Calculated properties

Hg3CdF8 (Pm) by PBEsol+D3(BJ) (remark: doubtful) => harmonic mean of the directional hole effective masses 6.668 m0
K2RbFrOBr2 (I4mm), in the FrRbK2OI2 lattice by HSE => calculated band gap 2.14 eV